First-principles data

At the r2SCAN-D4/SMD//B3LYP-D4 level, the aqueous cleavage of the Si-P bond of SiH2(OH)-PH2 (a cluster model of phosphorus-doped silicon) by OH⁻ (3 further explicit waters, etchant at 1 mol/L, associative path) (remark: this method missed its lab check) shows a ΔG_PC relative to isolated reactants (T = 25 °C) of -75.9 kJ mol⁻¹.

At the PBE0-D3(BJ)/SMD//B3LYP-D4 level, F⁻-induced rupture of the Si–Si bond in the model silicon cluster Si(OH)3-SiH3 in water with NH4⁺ present (3 further explicit waters, etchant at 1 mol/L, its parts already together, associative path) (remark: this method missed its lab check) shows a ΔG_PC relative to isolated reactants (T = 25 °C) of -76.4 kJ mol⁻¹.